Simulation summary

Cl₉Cs₃Eu₂ [#164] by r2SCAN+rVV10 (remark: the magnetic order is undecided) => maximum local magnetic moment 6.11 Bohr magnetons, magnetization 0.31 T, energy of the lowest non-ferromagnetic order relative to the ferromagnetic state -1 meV per magnetic atom